Calculated properties

| Formula | Symmetry | Case | experimental value | Functional | Remark | Work function [eV] |
|---|---|---|---|---|---|---|
| BaPdGe | P213 | (001) surface, 13.5 Å film | - | HISS | - | 2.98 |
| MoMnAs (110) surface | No. 216 | slab thickness = 7.9 Å | - | DFT (PBEsol) | - | 4.45 |
| ZrNbMn<sub>4</sub> (10-10) surface | No. 164 | slab thickness = 8.3 Å | - | r2SCAN meta-GGA | - | 3.81 |
| hexagonal HfB<sub>2</sub> (10-11) surface | - | slab thickness = 19.2 Å | HfB2 (P6/mmm): work function 3.85 eV | optB88-vdW | - | 4.67 |
| LaYPS (11-20) surface | No. 160 | slab thickness = 8.1 Å | - | DFT (PBEsol) | - | 3.00 |
| Ca4PdIn | C2/c | (110) surface, 14.5 Å film | - | MGGAC | - | 3.36 |
| La<sub>8</sub>Zn (110) surface | No. 139 | slab thickness = 15.1 Å | - | HSEsol | - | 2.91 |
| ScRh<sub>6</sub>Ga<sub>5</sub> (010) surface | No. 65 | slab thickness = 12.8 Å | - | HSE06 hybrid DFT | - | 4.85 |
| LuCo<sub>2</sub>Ge<sub>2</sub> (100) surface | No. 139 | slab thickness = 7.7 Å | - | DFT-LDA | - | 4.56 |
| Fe<sub>5</sub>B<sub>2</sub> (100) surface | No. 65 | slab thickness = 4.3 Å | - | r2SCAN meta-GGA | - | 4.09 |
| Nb<sub>6</sub>WMo<sub>5</sub> (001) surface | No. 71 | slab thickness = 6.8 Å | - | DFT (PBEsol) | - | 4.64 |
| Mg<sub>4</sub>Sc<sub>5</sub>Al (110) surface | No. 123 | slab thickness = 5.0 Å | - | DFT (PBEsol) | - | 3.65 |
| Sc<sub>4</sub>Rh<sub>2</sub>CoPd (10-10) surface | No. 166 | slab thickness = 3.9 Å | - | HSE06 hybrid DFT | - | 2.95 |
| MgAuAg<sub>3</sub> (001) surface | No. 63 | slab thickness = 8.1 Å | - | HSE06 hybrid DFT | - | 4.07 |
| Ru<sub>3</sub>Co (10-10) surface | No. 194 | slab thickness = 4.6 Å | - | r2SCAN meta-GGA | - | 4.87 |
| Rh<sub>4</sub>InSe<sub>8</sub> (001) surface | No. 216 | slab thickness = 15.8 Å | - | r2SCAN meta-GGA | - | 5.42 |
| CaAuGa (001) surface | No. 12 | slab thickness = 10.7 Å | - | r2SCAN+SOC | - | 2.95 |
| TiSn2 | Fddd | (010) surface, 9.7 Å film | - | HSE06 hybrid DFT | - | 3.95 |
| Pt<sub>2</sub>Sn<sub>5</sub> (10-11) surface | No. 166 | slab thickness = 7.8 Å | - | DFT (PBEsol) | - | 4.24 |
| La2Pd6Sn | P-3m1 | (10-11) surface, 7.7 Å film | - | optB86b-vdW | - | 3.12 |
| CuInSn | - | film, in (101) orientation,, slab thickness ca. 11 Å, Miller indices {111} in the underlying cubic lattice, Bi substitution at the outermost In positions | - | r2SCAN meta-GGA | - | 4.17 |
| Nb<sub>5</sub>C<sub>2</sub> (110) surface | No. 15 | slab thickness = 10.0 Å | - | r2SCAN meta-GGA | - | 3.85 |
| Ti<sub>2</sub>CoGa (110) surface | No. 123 | slab thickness = 9.8 Å | - | r2SCAN meta-GGA | - | 4.21 |
| Pt<sub>3</sub>Zn<sub>2</sub> (110) surface | No. 123 | slab thickness = 7.9 Å | - | DFT-LDA | - | 5.14 |
| Nb<sub>2</sub>Si (100) surface | No. 140 | slab thickness = 9.2 Å | - | DFT (PBEsol) | - | 3.70 |
| FeCoPt4Ni2 | I4/mmm | (100) surface, 5.7 Å film | - | HSE06 hybrid DFT | - | 4.82 |
| Ta<sub>4</sub>Nb (001) surface | No. 87 | slab thickness = 11.5 Å | - | DFT-LDA | - | 3.96 |
| RhCu<sub>5</sub> (100) surface | No. 65 | slab thickness = 5.5 Å | - | DFT (PBEsol) | - | 4.96 |
| Co<sub>3</sub>PdNi<sub>2</sub> (11-20) surface | No. 156 | slab thickness = 5.1 Å | - | r2SCAN meta-GGA | - | 4.42 |
| AlB2-type MgB2 | P6/mmm | (10-11) surface, 6.3 Å film | - | HSEsol | - | 3.72 |
| Sc2GeN | P63/mmc | (10-10) surface, 13.9 Å film | - | HSE06 hybrid DFT | doubtful: the cell's symmetry or starting geometry may have kept it from a lower structure | 3.57 |
| FePd<sub>3</sub> (100) surface | No. 139 | slab thickness = 5.8 Å | - | HSE06 hybrid DFT | - | 4.64 |